Simulation summary

Compound & Space group & System & Method & Result \\
\hline
NbNi$_{3}$Si$_{4}$ & R3, No. 146 & - & PBEsol+DMFT & maximum dynamically screened moment of a d shell in the paramagnetic state 0.090 Bohr magnetons; largest equal-time local magnetic moment of any d shell 1.706 Bohr magnetons; effective mass enhancement 1.143 \\
MnCo$_{2}$Al & Fm$\bar{3}$m, No. 225 & -1.2% biaxial strain parallel to (111) & PBEsol+DMFT & maximum dynamically screened moment of a d shell in the paramagnetic state 3.197 Bohr magnetons; largest equal-time local magnetic moment of any d shell 3.427 Bohr magnetons \\
chromium tetraboride & Immm, No. 71 & - & PBEsol+DMFT & maximum dynamically screened moment of a d shell in the paramagnetic state 0.011 Bohr magnetons; largest equal-time local magnetic moment of any d shell 1.780 Bohr magnetons; effective mass enhancement 1.110 \\
HfTiWPd & P4mm & on the lattice of HfTiNbPd & PBEsol+DMFT & maximum dynamically screened moment of a d shell in the paramagnetic state 0.090 Bohr magnetons; largest equal-time local magnetic moment of any d shell 1.604 Bohr magnetons; effective mass enhancement 1.059 \\
NiC$_{2}$N$_{2}$Se$_{2}$ & C2/m, No. 12 & - & PBEsol+DMFT & maximum dynamically screened moment of a d shell in the paramagnetic state 1.749 Bohr magnetons; largest equal-time local magnetic moment of any d shell 1.835 Bohr magnetons \\
manganese diantimonide & I4/mcm, No. 140 & - & PBEsol+DMFT & maximum dynamically screened moment of a d shell in the paramagnetic state 3.218 Bohr magnetons; largest equal-time local magnetic moment of any d shell 3.446 Bohr magnetons \\
Sr$_{2}$NiCuSb$_{2}$ & P$\bar{6}$m2, No. 187 & - & PBEsol+DMFT & maximum dynamically screened moment of a d shell in the paramagnetic state 0.304 Bohr magnetons; largest equal-time local magnetic moment of any d shell 0.937 Bohr magnetons; effective mass enhancement 1.777 \\
Co$_{2}$ZnSn & Fm$\bar{3}$m, No. 225 & +2.4% biaxial (110) strain at constant perpendicular cell length & PBEsol+DMFT & maximum dynamically screened moment of a d shell in the paramagnetic state 0.326 Bohr magnetons; largest equal-time local magnetic moment of any d shell 1.383 Bohr magnetons; effective mass enhancement 1.744 \\
YNbP$_{2}$ & R$\bar{3}$m, No. 166 & - & PBEsol+DMFT & maximum dynamically screened moment of a d shell in the paramagnetic state 0.146 Bohr magnetons; largest equal-time local magnetic moment of any d shell 1.753 Bohr magnetons; effective mass enhancement 1.117 \\
Li$_{2}$Ag$_{2}$TiSe$_{4}$ & C222, No. 21 & - & PBEsol+DMFT & maximum dynamically screened moment of a d shell in the paramagnetic state 0.000 Bohr magnetons; largest equal-time local magnetic moment of any d shell 1.517 Bohr magnetons \\
CoPtFe & Imm2 & - & PBEsol+DMFT & maximum dynamically screened moment of a d shell in the paramagnetic state 2.266 Bohr magnetons; largest equal-time local magnetic moment of any d shell 2.633 Bohr magnetons \\
VCu$_{3}$ & Pm$\bar{3}$m, No. 221 & - & PBEsol+DMFT & maximum dynamically screened moment of a d shell in the paramagnetic state 3.013 Bohr magnetons; largest equal-time local magnetic moment of any d shell 3.275 Bohr magnetons \\
Ca$_{2}$Mn$_{4}$PbGe$_{3}$ & Amm2, No. 38 & constrained to the Ba$_{2}$Mn$_{4}$PbGe$_{3}$ lattice & PBEsol+DMFT & maximum dynamically screened moment of a d shell in the paramagnetic state 3.005 Bohr magnetons; largest equal-time local magnetic moment of any d shell 3.297 Bohr magnetons \\
Ta$_{2}$Mn$_{2}$Ir$_{3}$Rh & Fmmm, No. 69 & - & PBEsol+DMFT & maximum dynamically screened moment of a d shell in the paramagnetic state 2.207 Bohr magnetons; largest equal-time local magnetic moment of any d shell 2.790 Bohr magnetons \\
CaNiCuSi$_{2}$ & I$\bar{4}$m2, No. 119 & - & PBEsol+DMFT & maximum dynamically screened moment of a d shell in the paramagnetic state 0.064 Bohr magnetons; largest equal-time local magnetic moment of any d shell 0.962 Bohr magnetons; effective mass enhancement 1.110 \\
HfNbGaC & P$\bar{3}$m1, No. 164 & - & PBEsol+DMFT & maximum dynamically screened moment of a d shell in the paramagnetic state 0.059 Bohr magnetons; largest equal-time local magnetic moment of any d shell 1.697 Bohr magnetons; effective mass enhancement 1.045 \\
Pt3Pd & I4/mmm & - & PBEsol+DMFT & maximum dynamically screened moment of a d shell in the paramagnetic state 0.081 Bohr magnetons; largest equal-time local magnetic moment of any d shell 0.788 Bohr magnetons; effective mass enhancement 1.028 \\
Ta$_{2}$AgPdAl$_{2}$ & C2/m, No. 12 & constrained to the Ta$_{2}$CuPdAl$_{2}$ lattice & PBEsol+DMFT & maximum dynamically screened moment of a d shell in the paramagnetic state 0.030 Bohr magnetons; largest equal-time local magnetic moment of any d shell 0.778 Bohr magnetons; effective mass enhancement 1.007 \\
NbN & I41md & -2.4% biaxial strain in the (001) plane & PBEsol+DMFT & maximum dynamically screened moment of a d shell in the paramagnetic state 0.053 Bohr magnetons; largest equal-time local magnetic moment of any d shell 1.569 Bohr magnetons \\
Sc$_{3}$Pd$_{2}$Ru & P4/mmm, No. 123 & - & PBEsol+DMFT & maximum dynamically screened moment of a d shell in the paramagnetic state 0.064 Bohr magnetons; largest equal-time local magnetic moment of any d shell 1.427 Bohr magnetons; effective mass enhancement 1.024 \\
Ti$_{2}$Pt$_{3}$ & C2/m, No. 12 & - & PBEsol+DMFT & maximum dynamically screened moment of a d shell in the paramagnetic state 0.167 Bohr magnetons; largest equal-time local magnetic moment of any d shell 1.590 Bohr magnetons; effective mass enhancement 1.151 \\
MoPtGe & P2$_{1}$/m, No. 11 & - & PBEsol+DMFT & maximum dynamically screened moment of a d shell in the paramagnetic state 0.082 Bohr magnetons; largest equal-time local magnetic moment of any d shell 1.728 Bohr magnetons; effective mass enhancement 1.069 \\
La$_{3}$FeBi & R3m, No. 160 & - & PBEsol+DMFT & maximum dynamically screened moment of a d shell in the paramagnetic state 0.161 Bohr magnetons; largest equal-time local magnetic moment of any d shell 1.688 Bohr magnetons; effective mass enhancement 1.071 \\
La$_{2}$Pd$_{2}$PBiO$_{2}$ & P4mm, No. 99 & - & PBEsol+DMFT & maximum dynamically screened moment of a d shell in the paramagnetic state 0.010 Bohr magnetons; largest equal-time local magnetic moment of any d shell 0.688 Bohr magnetons; effective mass enhancement 1.009 \\
Hf$_{2}$Ti$_{2}$As & P$\bar{3}$m1, No. 164 & - & PBEsol+DMFT & maximum dynamically screened moment of a d shell in the paramagnetic state 0.235 Bohr magnetons; largest equal-time local magnetic moment of any d shell 1.688 Bohr magnetons; effective mass enhancement 1.185 \\
CrAu$_{3}$ & Pm$\bar{3}$m, No. 221 & - & PBEsol+DMFT & maximum dynamically screened moment of a d shell in the paramagnetic state 4.529 Bohr magnetons; largest equal-time local magnetic moment of any d shell 4.584 Bohr magnetons \\
CoIrGe2 & Pmn21 & - & PBEsol+DMFT & maximum dynamically screened moment of a d shell in the paramagnetic state 0.229 Bohr magnetons; largest equal-time local magnetic moment of any d shell 1.401 Bohr magnetons; effective mass enhancement 1.297 \\
Co$_{2}$RuAl$_{2}$ & C2/m, No. 12 & - & PBEsol+DMFT & maximum dynamically screened moment of a d shell in the paramagnetic state 0.738 Bohr magnetons; largest equal-time local magnetic moment of any d shell 1.563 Bohr magnetons; effective mass enhancement 1.986 \\
MnIrCoGe & F-43m & at 3 GPa & PBEsol+DMFT & maximum dynamically screened moment of a d shell in the paramagnetic state 3.571 Bohr magnetons; largest equal-time local magnetic moment of any d shell 3.726 Bohr magnetons \\
Nb$_{2}$VRh & P4/mmm, No. 123 & +1.5% biaxial strain parallel to (001) & PBEsol+DMFT & maximum dynamically screened moment of a d shell in the paramagnetic state 0.257 Bohr magnetons; largest equal-time local magnetic moment of any d shell 1.836 Bohr magnetons; effective mass enhancement 1.212 \\
Pd$_{5}$In & R32, No. 155 & constrained to the Ag$_{5}$In lattice & PBEsol+DMFT & maximum dynamically screened moment of a d shell in the paramagnetic state 0.049 Bohr magnetons; largest equal-time local magnetic moment of any d shell 0.683 Bohr magnetons; effective mass enhancement 1.109 \\
MnGaGe & P4/nmm, No. 129 & -2.4% biaxial strain parallel to (100) & PBEsol+DMFT & maximum dynamically screened moment of a d shell in the paramagnetic state 2.179 Bohr magnetons; largest equal-time local magnetic moment of any d shell 2.750 Bohr magnetons \\